Computed values

Q: What does r2SCAN+rVV10 give for Ag₄Se (space group P2₁/c)?
A: The net magnetic moment is 0.0 μB/atom.

Q: What does r2SCAN+U give for Ni₂YF₇ (space group P2₁)?
A: The net magnetic moment is 0.0 μB/atom.

Task: estimate the r2SCAN+rVV10 result for AlGeTe (space group R-3m).
Answer: net magnetic moment 0.0 μB/atom

Q: What does HSE06 give for Cd2Os2O7 (space group Fd-3m)?
A: The net magnetic moment is 0.0 μB/atom.

Q: What does r2SCAN give for CuSrAsF₇ (space group P6₃mc)?
A: The net magnetic moment is 0.0 μB/atom.

Q: What does r2SCAN give for Al₃FeN₄ (space group P3m1)?
A: The net magnetic moment is 0.0 μB/atom.

Q: What does r2SCAN give for FeCo2Pd2 (space group I4/mmm)?
A: The net magnetic moment is 1.5 μB/atom.

Q: What does r2SCAN give for MoRh8 (space group P-6m2)?
A: The net magnetic moment is 0.0 μB/atom.